First-principles data

We ran LDA on ZnGe2O5 in P-1, triclinic and found that its hole eff. mass (directional harmonic avg.) is 2.701 m_e.
We ran RPBE on AgLiTa2O6 (silver lithium tantalum oxide) in Cmmm, orthorhombic (at 6 GPa) and found that its hole eff. mass (directional harmonic avg.) is 0.839 m_e.
We ran TASK on NaCl-type strontium sulfide and found that its hole eff. mass (directional harmonic avg.) is 0.659 m_e.
We ran LDA on MgZn5O6 in P3m1 (on the lattice of CdZn5O6) and found that its hole eff. mass (directional harmonic avg.) is 0.547 m_e.
When cubic perovskite lead metastannate (+1% uniaxial strain along [001]) is calculated with vdW-DF-C09 (remark: doubtful), the hole eff. mass (directional harmonic avg.) is 1.520 m_e.
We ran PBE on Al2GaSbAs2 in I-4m2, tetragonal and found that its hole eff. mass (directional harmonic avg.) is 0.134 m_e, its Voigt–Reuss–Hill shear modulus is 35.08 GPa, its Hill Young's modulus E_H is 87.55 GPa, its C11 is 111.0 GPa and its C12 is 20.84 GPa.
We ran r2SCAN+D3(BJ) on Al3GaP3As in R3m, rhombohedral (+1.2% uniaxial strain along [0001]) and found that its hole eff. mass (directional harmonic avg.) is 0.324 m_e.
When Nb2TaAsO10 in Pm, monoclinic (-3% uniaxial strain along [010]) is calculated with r2SCAN, the hole eff. mass (directional harmonic avg.) is 1.819 m_e, the strain energy per atom is 8.571 meV/atom and the uniaxial stress (+ tensile, − compressive) is -6.722 GPa.
When Y2Sc2Al3N7 (yttrium scandium aluminum nitride) in R-3m, rhombohedral is calculated with PBE, the hole eff. mass (directional harmonic avg.) is 0.417 m_e.
When ZrHfGe2O8 in I-4, tetragonal (+3% biaxial strain in the (001) plane) is calculated with PBE (remark: doubtful), the hole eff. mass (directional harmonic avg.) is 0.943 m_e and the strain energy per atom is 24.44 meV/atom.
When Hf3ZrO8 in I-42m (-1% uniaxial strain along [001]) is calculated with PBEsol (remark: doubtful), the hole eff. mass (directional harmonic avg.) is 1.786 m_e.
We ran LDA on Hf2ZrTiO8 (hafnium zirconium titanium oxide) in Pmm2, orthorhombic (at 4.5 GPa) (remark: doubtful) and found that its hole eff. mass (directional harmonic avg.) is 1.600 m_e.
We ran r2SCAN on Zn4Sn2SiGeN8 in P1 (-3% biaxial strain in the (001) plane, other dimensions held) and found that its hole eff. mass (directional harmonic avg.) is 0.540 m_e.
We ran LDA on In3Al3PAs5 in Cm (-4.5% uniaxial strain along [001], other dimensions held) and found that its hole eff. mass (directional harmonic avg.) is 0.147 m_e.
We ran r2SCAN+rVV10 on TiMg2SiO6 in R3, rhombohedral and found that its hole eff. mass (directional harmonic avg.) is 1.606 m_e.
We ran PBEsol on Zn5S3SeTe in Imm2 (-1.5% biaxial strain in the (001) plane, other dimensions held) (remark: doubtful) and found that its hole eff. mass (directional harmonic avg.) is 0.450 m_e.
When Ge2Ga2O5 in P-3m1, trigonal is calculated with rVV10, the hole eff. mass (directional harmonic avg.) is 0.966 m_e.
When boron nitride in Fmm2, orthorhombic (+2.4% uniaxial strain along [100], other dimensions held) is calculated with rVV10, the hole eff. mass (directional harmonic avg.) is 0.962 m_e, the strain energy per atom is 13.18 meV/atom and the uniaxial stress (+ tensile, − compressive) is 19.30 GPa.
We ran LDA on TiSi3O8 in R3m (+3.38% shear strain between [0001] and [1-100]) (remark: doubtful: the differences between the cells may be largely numerical noise or rounding) and found that its hole eff. mass (directional harmonic avg.) is 1.450 m_e.
When γ-lithium aluminate (+1% biaxial strain in the (001) plane, other dimensions held) is calculated with PBE, the hole eff. mass (directional harmonic avg.) is 2.485 m_e.
We ran r2SCAN on zinc-blende copper(I) bromide and found that its hole eff. mass (directional harmonic avg.) is 0.640 m_e. Experimentally, it has a hole mass of 1.4 m_e.
We ran RPBE on TiZrO4 (titanium zirconium oxide) in Pc, monoclinic (remark: doubtful) and found that its hole eff. mass (directional harmonic avg.) is 2.886 m_e.
We ran r2SCAN+D3(BJ) on InB3N3P in Pmm2, orthorhombic (remark: doubtful) and found that its hole eff. mass (directional harmonic avg.) is 0.556 m_e.
We ran r2SCAN on strontium magnesium tungstate in I4/m, tetragonal (remark: doubtful) and found that its hole eff. mass (directional harmonic avg.) is 1.832 m_e.